At the r2SCAN+rVV10 level, the (010) facet of CaNi2In2 in C2/m (6.0 Å thin film) shows a density of states within about 0.2 eV of the Fermi energy of 0.639 states/eV per atom.
At the r2SCAN level, a neutral vacant Al site (VAl) (next to 6 Al, 2 Co, 4 Ni and 2 Ru) in Ru3CoNi2Al6 in Amm2 (supercell of 24 atoms) shows a density of states within about 0.4 eV of the Fermi energy of 0.601 states/eV per atom.
At the r2SCAN+D3(BJ) level, a Bi atom occupying a S lattice site (BiS) (site 3 of 4) in Hf3PtS8 in C2/m (1 out of 24) shows a substitution energy E_sub of 2.61 eV.
At the PBEsol level, NbMn4P2 in P42/mnm shows a bulk modulus K of 276 GPa.
According to HSE06, a neutral Br-on-I antisite defect (BrI) in Ba2F2BrI in P4mm (supercell of 24 atoms) has an average outward breathing displacement of the defect's nearest neighbours of -0.013 Å and a displacement d_max of the most displaced host atom of 0.044 Å.
According to r2SCAN, BaCa2Mg in P4/mmm has a density of states within about 0.4 eV of the Fermi energy of 1.147 states/eV per atom.
According to HSE06, the (100) facet of ordered PbSe0.5Te0.5 in Pmn21 (11.1 Å thin film) has an EA of 3.90 eV.
At the r2SCAN+D3(BJ)-ATM level, a neutral Zr-on-Sr antisite defect (ZrSr) in Sr2ZrSnO6 in C2/m (supercell of 30 atoms) shows a calculated largest energy gap near the Fermi level of 2.210 eV and a calculated gap between the highest occupied and lowest unoccupied levels of 1.902 eV.
At the r2SCAN level, a neutral vacant Sr site (VSr) in SrCa2WN4 in Pmn21 (supercell of 32 atoms) shows a calculated largest energy gap near the Fermi level of 2.857 eV and a calculated gap between the highest occupied and lowest unoccupied levels of 0.024 eV.
According to HSE03, an Au atom occupying a Co lattice site (AuCo) in HfCo2Al5 in I4/mmm (1 out of 8) has a density of states within about 0.4 eV of the Fermi energy of 0.285 states/eV per atom.
At the PBEsol level, a neutral Sn-on-Ni antisite in L12 Ni3Sn in Pm-3m (32-atom cell, Sn-rich) shows a defect formation enthalpy ΔH_f of 1.28 eV.
According to HSE06, Cu2CdGeSeS3 in Cm (remark: doubtful: it includes the strain energy of another functional's geometry) has a formation energy from the elements of -0.50 eV atom⁻¹.
At the r2SCAN level, In7As2Sb5 in C2/m shows a density of states within about 0.4 eV of the Fermi energy of 0.500 states/eV per atom.
At the AM05 level, the neutral Si self-interstitial (Si_i) in Co3Al3Si in R-3m (28 atoms per supercell, pure elements as reference) (remark: doubtful: it includes the strain energy of another functional's geometry) shows a defect formation enthalpy ΔH_f of -0.99 eV.
According to r2SCAN, the (110) facet of AuSnBi in F-43m (7.2 Å thin film) (remark: doubtful: the k-mesh, or the interpolation on it, may be too coarse) has a workfunction of 4.20 eV.
At the HSE06 level, the (100) surface of Cd2ZnS2Te in Imm2 (8.3 Å film) shows an EA of 3.71 eV.
According to r2SCAN, a Mn atom occupying a Co lattice site (MnCo) in Sc2RuCo in P4/mmm (1 out of 8) has a lattice constant a of 3.200 Å, a c-axis length of 6.286 Å, a ⟨d_NN⟩ (dopant site, 8-fold coordination) of 2.820 Å and a relative change in volume per atom of 3.060 %.
At the PBEsol level, a neutral C interstitial (C_i) in V15Ru in Pm-3m (Ru-rich limit, 32-atom supercell) shows a defect formation enthalpy ΔH_f of -0.73 eV.
According to LDA, a Zr atom occupying an Al lattice site (ZrAl) in A15 Mo3Al in Pm-3n (1 out of 8) (remark: doubtful: it includes the strain energy of another functional's geometry) has a substitution energy E_sub of 1.93 eV.
At the SevenNet-l3i5+D3(BJ) (machine-learned potential) level, Sr3SnGe2F18 in R32 shows a bulk modulus K of 37 GPa.
At the r2SCAN level, a neutral O interstitial in Rh5PtNi2 in I4/mmm (32-atom cell) shows a density of states within about 0.4 eV of the Fermi energy of 1.129 states/eV per atom, a near-E_F spin polarization of -32.61 %, a total magnetization of the cell of 19.9 μ_B and a highest spin magnetic moment among all atomic sites of 1.092 μ_B.
According to HISS, a (010) film of AgInTiS3 (about 8 Å thick (on the ordered crystal's own axes), with Hg for the outermost In) has a calculated energy band gap of 0.00 eV.
According to r2SCAN+SOC, an As atom occupying a P lattice site (AsP) in PdWP2 in P63/mmc (1 out of 16) has a substitution energy E_sub of 0.57 eV.
At the r2SCAN+rVV10 level, the (100) facet of CoAgAl2 in I-4m2 (7.3 Å thin film) shows a density of states within about 0.2 eV of the Fermi energy of 0.585 states/eV per atom.